Computed values

At the r2SCAN+rVV10 shifted to the HSE06 gap level, C18H13ClN2O2 (P-1, #2) shows a computed absorption onset energy minus bandgap of 0.09 eV, an optical absorption edge at 10 μm⁻¹ (direct transitions only) of 2.67 eV, a direct-transition absorption coefficient α(589 nm) of 0.00 per μm and an ideal PCE at 0.5 μm absorber thickness (direct transitions only) of 10.5 %.
At the r2SCAN+rVV10 shifted to the HSE06 gap level, Sr5N2S2 (C2/m) shows a computed absorption onset energy minus bandgap of 0.43 eV, an optical absorption edge at 10 μm⁻¹ (direct transitions only) of 2.82 eV, a direct-transition absorption coefficient α(589 nm) of 1.1 per μm and an ideal PCE at 0.5 μm absorber thickness (direct transitions only) of 16.2 %.
According to r2SCAN+rVV10 shifted to the HSE06 gap, KBr4 (P-1, #2) has a computed absorption onset energy minus bandgap of 0.05 eV, an optical absorption edge at 10 μm⁻¹ (direct transitions only) of 2.79 eV, a direct-transition absorption coefficient α(589 nm) of 0.00 per μm and an ideal PCE at 0.5 μm absorber thickness (direct transitions only) of 8.0 %.
According to r2SCAN shifted to the HSE06 gap, CsNiH3 (P63/mmc, #194) has a computed absorption onset energy minus bandgap of 0.05 eV, an optical absorption edge at 10 μm⁻¹ (direct transitions only) of 3.09 eV, a direct-transition absorption coefficient α(589 nm) of 0.00 per μm and an ideal PCE at 0.5 μm absorber thickness (direct transitions only) of 4.1 %.
At the r2SCAN+rVV10 shifted to the HSE06 gap level, C14H10Br2N2 (P21/c) shows a computed absorption onset energy minus bandgap of 0.24 eV, an optical absorption edge at 10 μm⁻¹ (direct transitions only) of 3.34 eV, a direct-transition absorption coefficient α(589 nm) of 0.00 per μm and an ideal PCE at 0.5 μm absorber thickness (direct transitions only) of 2.6 %.
At the r2SCAN+rVV10 shifted to the HSE06 gap level, Rb2Y2ZrSe6 (C2/m, #12) shows a computed absorption onset energy minus bandgap of 0.63 eV, an optical absorption edge at 10 μm⁻¹ (direct transitions only) of 2.97 eV, a direct-transition absorption coefficient α(589 nm) of 0.00 per μm and an ideal PCE at 0.5 μm absorber thickness (direct transitions only) of 5.0 %.
At the r2SCAN+rVV10 shifted to the HSE06 gap level, Tb5C2Br9 (P21/c, #14) (remark: 4f levels left out) shows a computed absorption onset energy minus bandgap of 0.45 eV, an optical absorption edge at 10 μm⁻¹ (direct transitions only) of 2.81 eV, a direct-transition absorption coefficient α(589 nm) of 0.39 per μm and an ideal PCE at 0.5 μm absorber thickness (direct transitions only) of 15.6 %.
At the r2SCAN+rVV10 shifted to the HSE06 gap level, Nb3SBr7 (P3m1) shows a computed absorption onset energy minus bandgap of 0.00 eV, an optical absorption edge at 10 μm⁻¹ (direct transitions only) of 1.86 eV and an ideal PCE at 0.5 μm absorber thickness (direct transitions only) of 30.2 %.
According to r2SCAN+rVV10 shifted to the HSE06 gap, ZnSnSbAs (R3m) has a computed absorption onset energy minus bandgap of 0.32 eV, an optical absorption edge at 10 μm⁻¹ (direct transitions only) of 1.68 eV, a direct-transition absorption coefficient α(589 nm) of 35 per μm and an ideal PCE at 0.5 μm absorber thickness (direct transitions only) of 8.5 %.
At the r2SCAN+rVV10 shifted to the HSE06 gap level, AuSeBr (Pnma, #62) shows a computed absorption onset energy minus bandgap of 0.54 eV, an optical absorption edge at 10 μm⁻¹ (direct transitions only) of 1.86 eV, a direct-transition absorption coefficient α(589 nm) of 20 per μm and an ideal PCE at 0.5 μm absorber thickness (direct transitions only) of 17.6 %.
At the r2SCAN+U shifted to the HSE06 gap level, Sr2GdMoO6 (P21/c, #14) shows a computed absorption onset energy minus bandgap of 0.50 eV, an optical absorption edge at 10 μm⁻¹ (direct transitions only) of 3.35 eV, a direct-transition absorption coefficient α(589 nm) of 1.3 per μm and an ideal PCE at 0.5 μm absorber thickness (direct transitions only) of 12.3 %.
At the r2SCAN+U shifted to the HSE06 gap level, NaInWF6 (P-31c, #163) shows a computed absorption onset energy minus bandgap of 1.35 eV, an optical absorption edge at 10 μm⁻¹ (direct transitions only) of 4.71 eV, a direct-transition absorption coefficient α(589 nm) of 0.38 per μm and an ideal PCE at 0.5 μm absorber thickness (direct transitions only) of 4.9 %.
At the r2SCAN+rVV10 shifted to the HSE06 gap level, Sr3BiAs (P21/c, #14) shows a computed absorption onset energy minus bandgap of 0.31 eV, an optical absorption edge at 10 μm⁻¹ (direct transitions only) of 1.79 eV, a direct-transition absorption coefficient α(589 nm) of 27 per μm and an ideal PCE at 0.5 μm absorber thickness (direct transitions only) of 22.6 %.
According to r2SCAN shifted to the HSE06 gap, TiVS3 (R-3, #148) has a computed absorption onset energy minus bandgap of 0.13 eV, an optical absorption edge at 10 μm⁻¹ (direct transitions only) of 1.26 eV, a direct-transition absorption coefficient α(589 nm) of 48 per μm and an ideal PCE at 0.5 μm absorber thickness (direct transitions only) of 28.4 %.
At the r2SCAN+rVV10 shifted to the HSE06 gap level, Ca5As4 (Cmce) shows a computed absorption onset energy minus bandgap of 0.50 eV, an optical absorption edge at 10 μm⁻¹ (direct transitions only) of 2.65 eV, a direct-transition absorption coefficient α(589 nm) of 3.4 per μm and an ideal PCE at 0.5 μm absorber thickness (direct transitions only) of 16.5 %.
At the r2SCAN+U+rVV10 shifted to the HSE06 gap level, Hg3MoTe2F6 (C2/m, #12) shows a computed absorption onset energy minus bandgap of 0.65 eV, an optical absorption edge at 10 μm⁻¹ (direct transitions only) of 3.34 eV, a direct-transition absorption coefficient α(589 nm) of 0.34 per μm and an ideal PCE at 0.5 μm absorber thickness (direct transitions only) of 10.3 %.